Within PBEsol, ZrFePd2 (I4/mmm) is found to have a polycrystalline longitudinal sound velocity of 5.247 km/s, a transverse elastic wave velocity in the polycrystal of 2.687 km/s and a Debye characteristic temperature from elastic data of 362.1 K.

Within PET-OMAD-S (machine-learned potential), cubic Y3ScGa4 (Im-3m) is found to have a polycrystalline longitudinal sound velocity of 4.462 km/s, a transverse elastic wave velocity in the polycrystal of 2.430 km/s and a Debye characteristic temperature from elastic data of 292.2 K.